| formula | case | theory | remark | result |
|---|---|---|---|---|
| gaseous Nb(vinyl)Cl4 | name: tetrachloro(vinyl)niobium | ωB97M-V//ωB97X-D3(BJ) | not checked against measurements | vertical ionization potential 10.18 eV; AIE (cation rearranges) 8.37 eV; EA_vert 2.58 eV; adiabatic electron affinity 3.01 eV; first VDE of the corresponding monoanion 3.25 eV |
| gaseous [LiI]2 | name: lithium iodide dimer | CCSD(T)//ωB97X-D3(BJ) | not checked against measurements | vertical ionization potential 9.24 eV; AIE (cation rearranges) 8.40 eV; EA_vert 0.20 eV; EA_ad (rearranged anion structure) 0.39 eV; vertical photodetachment energy of the anion in its rearranged form 1.51 eV |
| gaseous SiH3(NHtBu) | name: (tert-butylamino)silane | PBE0-D3(BJ)//ωB97X-D3(BJ) | not checked against measurements | vertical ionization potential 8.58 eV; ionization energy (adiabatic) 8.16 eV |
| gaseous SiH2Et2 | name: diethylsilane | B2GP-PLYP-D3(BJ)//ωB97X-D3(BJ) | not checked against measurements | vertical ionization potential 10.19 eV; ionization energy (adiabatic) 9.25 eV |
| gaseous ReOCl3 | name: trichlorooxorhenium | B2GP-PLYP-D3(BJ)//ωB97X-D3(BJ) | not checked against measurements | vertical ionization potential 8.76 eV; ionization energy (adiabatic) 8.65 eV; EA_vert 2.24 eV; adiabatic electron affinity 2.55 eV; first VDE of the corresponding monoanion 2.82 eV |
| gaseous Ni(OMe) | name: methoxonickel | PBE0-D3(BJ)//ωB97X-D3(BJ) | not checked against measurements | vertical ionization potential 7.88 eV; ionization energy (adiabatic) 7.76 eV; EA_vert 1.07 eV |
| gaseous Mo(NCMe) | name: (acetonitrile)molybdenum | r²SCAN-D4//ωB97X-D3(BJ) | not checked against measurements; an electronic state is unsure | vertical ionization potential 7.23 eV |
| gaseous SiHFBr | name: bromofluorosilyl radical | PBE0-D3(BJ)//ωB97X-D3(BJ) | not checked against measurements | vertical ionization potential 9.14 eV; EA_vert 1.29 eV; adiabatic electron affinity 2.09 eV; first VDE of the corresponding monoanion 2.76 eV |
| gaseous SbEt | name: ethylantimony | r²SCAN-D4//ωB97X-D3(BJ) | not checked against measurements | vertical ionization potential 8.03 eV; ionization energy (adiabatic) 7.95 eV; EA_vert 0.94 eV; adiabatic electron affinity 1.01 eV; first VDE of the corresponding monoanion 0.99 eV |
| gaseous Mo(CO)(N2) | name: carbonyl(dinitrogen)molybdenum | CCSD(T)//ωB97X-D3(BJ) | a ground state's spin is unsure | vertical ionization potential 6.44 eV |
| gaseous CuCl(NMe3) | name: chloro(trimethylamine)copper | PBE0-D3(BJ)//ωB97X-D3(BJ) | not checked against measurements; the double hybrid and the other functionals disagree | vertical ionization potential 8.44 eV; ionization energy (adiabatic) 8.30 eV |
| gaseous As(OMe)2 | name: dimethoxoarsenic | B2GP-PLYP-D3(BJ)//ωB97X-D3(BJ) | not checked against measurements | vertical ionization potential 7.77 eV; ionization energy (adiabatic) 6.86 eV; EA_vert 0.58 eV; adiabatic electron affinity 0.87 eV; first VDE of the corresponding monoanion 1.04 eV |
| gaseous BH2Br | name: bromoborane | B2GP-PLYP-D3(BJ)//ωB97X-D3(BJ) | - | vertical ionization potential 10.83 eV; ionization energy (adiabatic) 10.75 eV |
| gaseous Ge(SiH3)4 | name: tetrakis(silyl)germane | PBE0-D3(BJ)//ωB97X-D3(BJ) | - | vertical ionization potential 9.37 eV |
| gaseous SnF4(OH2) | name: aquatetrafluorotin | PBE0-D3(BJ)//ωB97X-D3(BJ) | not checked against measurements | vertical ionization potential 13.43 eV; EA_vert 0.89 eV; AEA (anion consists of loosely bound fragments) 2.30 eV; VDE of the anionic complex of weakly interacting fragments 4.52 eV |
| gaseous NbO(NH2)3 | name: triamidooxoniobium | CCSD(T)//ωB97X-D3(BJ) | not checked against measurements; a structure keeps a stray imaginary mode | vertical ionization potential 8.87 eV; ionization energy (adiabatic) 8.76 eV; adiabatic electron affinity 0.08 eV |
| gaseous AsHBr2 | name: dibromoarsine | r²SCAN-D4//ωB97X-D3(BJ) | this method's mean absolute error is over its lab check's limit | vertical ionization potential 9.63 eV |
| gaseous Fe(C6H6) | name: (benzene)iron | r²SCAN-D4//ωB97X-D3(BJ) | not checked against measurements | vertical ionization potential 6.29 eV; EA_vert 0.55 eV |
| gaseous TaBr2 | name: tantalum dibromide | PBE0-D3(BJ)//ωB97X-D3(BJ) | not checked against measurements; a ground state's spin is unsure | vertical ionization potential 7.91 eV; ionization energy (adiabatic) 7.58 eV; EA_vert 1.37 eV; adiabatic electron affinity 1.52 eV; first VDE of the corresponding monoanion 1.58 eV |
| gaseous GaCl2(NMe2) | name: dichloro(dimethylamido)gallium | CCSD(T)//ωB97X-D3(BJ) | - | vertical ionization potential 8.93 eV |
| gaseous Li(allyl) | name: (allyl)lithium | B2GP-PLYP-D3(BJ)//ωB97X-D3(BJ) | not checked against measurements | vertical ionization potential 6.86 eV; ionization energy (adiabatic) 6.46 eV |
| gaseous HCl | name: hydrogen chloride | ωB97M-V//ωB97X-D3(BJ) | - | vertical ionization potential 12.68 eV |
| gaseous CHF2CF2 | name: 1,1,2,2-tetrafluoroethyl radical | B2GP-PLYP-D3(BJ)//ωB97X-D3(BJ) | not checked against measurements | vertical ionization potential 10.31 eV; EA_vert 0.42 eV; first VDE of the corresponding monoanion 2.54 eV |
| gaseous SnF3 | name: tin trifluoride | ωB97M-V//ωB97X-D3(BJ) | not checked against measurements | vertical ionization potential 11.21 eV; ionization energy (adiabatic) 10.14 eV; EA_vert 3.50 eV; adiabatic electron affinity 4.14 eV; first VDE of the corresponding monoanion 4.60 eV |